First-principles data

MgRu$_2$Al$_3$ in P4/mmm, #123 | DFT (PBEsol) | elastic stiffness coefficient c$_{33}$ 130.8 GPa | elastic stiffness coefficient c$_{44}$ 105.6 GPa | orientationally averaged unscreened plasma frequency 4.337 eV | in-plane Drude plasma frequency 4.693 eV | ħω_p,c 3.518 eV | ρ$_{0λ}$ averaged over transport directions 18.26 10⁻¹⁶ Ω m²
NbMoRuC in P$\bar{6}$m2, #187 | DFT (PBEsol) | elastic stiffness coefficient c$_{33}$ 495.7 GPa | elastic stiffness coefficient c$_{44}$ 83.71 GPa | Poisson's ratio (Voigt–Reuss–Hill average) 0.313 | isotropic aggregate V$_P$ 6.734 km s⁻¹ | isotropic aggregate V$_S$ 3.516 km s⁻¹ | Debye temperature from elastic constants 497.2 K
Zr$_3$S$_2$Se$_2$Te$_2$ in P3m1, #156 | rVV10 | elastic stiffness coefficient c$_{33}$ 42.28 GPa | elastic stiffness coefficient c$_{44}$ 10.34 GPa | Poisson's ratio (Voigt–Reuss–Hill average) 0.252
CaCu$_2$Zn$_2$B in P4/mmm, #123 | HSE06 hybrid DFT | elastic stiffness coefficient c$_{33}$ 145.9 GPa | elastic stiffness coefficient c$_{44}$ 47.94 GPa | Poisson's ratio (Voigt–Reuss–Hill average) 0.282 | isotropic aggregate V$_P$ 5.070 km s⁻¹ | isotropic aggregate V$_S$ 2.793 km s⁻¹ | Debye temperature from elastic constants 372.3 K